| Formula | Space group | Case | Theory | Remark | Result |
|---|---|---|---|---|---|
| Ba2PdSe | R-3m | - | r2SCAN | - | volume 35.7 Å³ per atom |
| rhombohedral Cd4 P2 Rb1 Sb1 | R3̄m | - | PBEsol | without LO-TO splitting | highest zone-center phonon 267 cm⁻¹ |
| MoV2S4Se2 | P-3m1 | - | r2SCAN+rVV10 | doubtful | bulk modulus 43 GPa |
| tetragonal ordered Mg₀.₅Cd₀.₅S | P4/mmm | - | LAK | - | volume 19.8 Å³ per atom |
| orthorhombic Ag1 Li1 Se6 Sr2 Y2 | Amm2 | - | r2SCAN | - | volume 25.5 Å³ per atom |
| hexagonal Ag1 Sr1 Zn1 | P6̄m2 | keeping the SrAuAg lattice | rSCAN | doubtful | mean Fermi velocity 5.886 10⁵ m/s |
| orthorhombic Cu1 Sn1 | Cmcm | - | r2SCAN | - | lattice constant a 3.833 Å; lattice constant b 9.308 Å; lattice constant c 4.080 Å; density 8.318 g/cm³; mean distance to the nearest neighbour 2.573 Å |
| CdHg2ZnTeS3 | Amm2 | +4.5% shear strain between [010] and [001] | PET-MAD-S 1.6 (machine-learned potential) | - | energy relative to the unstrained cell 4.501 meV/atom; shear stress 1.212 GPa |
| CsK3H4 | I4/mmm | at 4.5 GPa | PBEsol | without LO-TO splitting | highest zone-center phonon 898 cm⁻¹ |
| cubic Cu1 Ga1 Y2 | Fm3̄m | - | PBEsol | - | density of states within about 0.2 eV of the Fermi level 0.820 states/eV per atom; mean Fermi velocity 2.322 10⁵ m/s; shear modulus (Hill average) 36.36 GPa; Young's modulus (Hill average) 93.91 GPa; elastic constant C11 112.5 GPa; elastic constant C12 56.17 GPa |
| monoclinic ordered Cu₂HgSi₀.₅Ge₀.₅S₄ | Pm | uniaxial strain ε = -0.5% along [100] | CHGNet 0.3.0 (machine-learned potential) | - | volume 20.0 Å³ per atom |
| tetragonal ordered Cs₀.₅K₀.₅MgAs | P4mm | - | HSE06 | - | highest zone-centre vibration of the computed cell 317.8 cm⁻¹ |
| Ge3Si11 | I-4m2 | - | HSE06 | doubtful: it includes the strain energy of another functional's geometry | formation energy 0.01 eV per atom |
| cubic Ag3 Na1 S4 Zr1 | P4̄3m | - | AK13 | doubtful | electron effective mass 4.27 electron masses |
| hexagonal Ce1 Cu1 Ge1 | P6₃/mmc | (0001) biaxial strain, ε = -1.6% | r2SCAN | without LO-TO splitting | highest zone-center phonon 233 cm⁻¹ |
| HgAl2Se2 | R-3m | - | mBEEF | - | hole mass (harmonic mean over directions) 0.960 m_e |